Simulation summary

* amorphous SiO₂ surface bearing 4.1 Si-CH₃ groups per square nanometer, etch step (*O)3Si(CH3) + H2O(g) → (*O)2Si(CH3)(OH) + *OH (H2O breaking the Si-O back bond), surface Si with pre-reaction bonds to O of 1.62, 1.64 and 1.67 Å and to C of 1.85 Å, of which the 1.62 Å one breaks, lateral cell area 1.45 nm²: r²SCAN+rVV10 (remark: not checked against measurements; one patch of a glass that a learned potential made; one site of one small amorphous model) adsorption energy before reaction (negative if bound) -0.37 eV, reaction energy (from the separated reactants to the product, at the best site found) -1.65 eV